DFT results

At the r2SCAN+U level, K2NaUBr8 in P2/m shows a computed direct gap Eg^dir of 0.80 eV and a computed band gap with SOC of 0.66 eV.